{"compound": "CaTi(PO4)2", "space_group": "C2/m", "method": "r2SCAN meta-GGA", "electron density-of-states effective mass [m0]": 6.4, "effective density of states at the conduction band edge at 300 K [per cm³]": 4.1e+20, "energy difference between the first and second conduction bands [eV]": 0.21, "m_h* [m0]": 3.3, "DOS effective mass m*_DOS (holes) [m0]": 7.0, "effective density of states in the valence band at 300 K [per cm³]": 4.6e+20}
{"compound": "ZnCm2(SO4)2(TeO3)2", "space_group": "P-1", "method": "r2SCAN meta-GGA", "electron density-of-states effective mass [m0]": 9.2, "effective density of states at the conduction band edge at 300 K [per cm³]": 7.1e+20, "separation between the lowest conduction band and the next one of the same spin [eV]": 0.03, "m_h* [m0]": 19, "DOS effective mass m*_DOS (holes) [m0]": 15, "effective density of states in the valence band at 300 K [per cm³]": 1.5e+21}
{"compound": "rhombohedral CdThBr6", "space_group": "R-3", "method": "r²SCAN+rVV10", "electron density-of-states effective mass [m0]": 3.3, "effective density of states at the conduction band edge at 300 K [per cm³]": 1.5e+20, "energy difference between the first and second conduction bands [eV]": 0.64, "m_h* [m0]": 3.9, "DOS effective mass m*_DOS (holes) [m0]": 13, "effective density of states in the valence band at 300 K [per cm³]": 1.2e+21}
{"compound": "ABW-type LiZnPO4·H2O", "method": "r2SCAN meta-GGA", "electron density-of-states effective mass [m0]": 0.54, "effective density of states at the conduction band edge at 300 K [per cm³]": 9.8e+18, "energy difference between the first and second conduction bands [eV]": 1.16, "m_h* [m0]": 10, "DOS effective mass m*_DOS (holes) [m0]": 12, "effective density of states in the valence band at 300 K [per cm³]": 1e+21}
{"compound": "monoclinic C10H11BrO3", "space_group": "Cc", "method": "r²SCAN+rVV10", "electron density-of-states effective mass [m0]": 13, "effective density of states at the conduction band edge at 300 K [per cm³]": 1.2e+21, "energy difference between the first and second conduction bands [eV]": 0.00, "m_h* [m0]": 11, "DOS effective mass m*_DOS (holes) [m0]": 13, "effective density of states in the valence band at 300 K [per cm³]": 1.2e+21}
{"compound": "orthorhombic Ra4Te3Se", "space_group": "Cmmm", "method": "r²SCAN+rVV10", "electron density-of-states effective mass [m0]": 0.87, "effective density of states at the conduction band edge at 300 K [per cm³]": 2e+19, "energy difference between the first and second conduction bands [eV]": 0.00, "m_h* [m0]": 0.91, "DOS effective mass m*_DOS (holes) [m0]": 1.4, "effective density of states in the valence band at 300 K [per cm³]": 4.4e+19}
{"compound": "TlPuCl5", "space_group": "C2/c", "method": "r²SCAN+rVV10", "electron density-of-states effective mass [m0]": 12, "effective density of states at the conduction band edge at 300 K [per cm³]": 1e+21, "separation between the lowest conduction band and the next one of the same spin [eV]": 0.00, "energy of the opposite-spin conduction band minimum above the CBM [eV]": 1.05, "m_h* [m0]": 3.3, "DOS effective mass m*_DOS (holes) [m0]": 2.3}
{"compound": "hexagonal Y3AgSiS7", "space_group": "P6_3", "method": "r2SCAN meta-GGA", "electron density-of-states effective mass [m0]": 1.6, "effective density of states at the conduction band edge at 300 K [per cm³]": 5.1e+19, "energy difference between the first and second conduction bands [eV]": 0.46, "m_h* [m0]": 1.2, "DOS effective mass m*_DOS (holes) [m0]": 1.9, "effective density of states in the valence band at 300 K [per cm³]": 6.7e+19}
{"compound": "monoclinic AuGaS2", "space_group": "Cc", "method": "r2SCAN meta-GGA", "electron density-of-states effective mass [m0]": 0.67, "effective density of states at the conduction band edge at 300 K [per cm³]": 1.4e+19, "energy difference between the first and second conduction bands [eV]": 0.00, "m_h* [m0]": 0.47, "DOS effective mass m*_DOS (holes) [m0]": 0.61, "effective density of states in the valence band at 300 K [per cm³]": 1.2e+19}
{"compound": "monoclinic Rb3Na2ReO6", "space_group": "C2/m", "method": "r2SCAN meta-GGA", "electron density-of-states effective mass [m0]": 4.4, "effective density of states at the conduction band edge at 300 K [per cm³]": 2.3e+20, "energy difference between the first and second conduction bands [eV]": 0.23, "m_h* [m0]": 6.1, "DOS effective mass m*_DOS (holes) [m0]": 12, "effective density of states in the valence band at 300 K [per cm³]": 1e+21}
{"compound": "trigonal FrSc(SeO4)2", "space_group": "P-3", "method": "r2SCAN meta-GGA", "electron density-of-states effective mass [m0]": 5.9, "effective density of states at the conduction band edge at 300 K [per cm³]": 3.6e+20, "energy difference between the first and second conduction bands [eV]": 0.62, "m_h* [m0]": 8.3, "DOS effective mass m*_DOS (holes) [m0]": 12, "effective density of states in the valence band at 300 K [per cm³]": 1.1e+21}
{"compound": "rhombohedral Cu3NbTeSe3", "space_group": "R3m", "method": "r2SCAN meta-GGA", "electron density-of-states effective mass [m0]": 2.4, "effective density of states at the conduction band edge at 300 K [per cm³]": 9.6e+19, "energy difference between the first and second conduction bands [eV]": 0.46, "m_h* [m0]": 0.70, "DOS effective mass m*_DOS (holes) [m0]": 1.1, "effective density of states in the valence band at 300 K [per cm³]": 2.7e+19}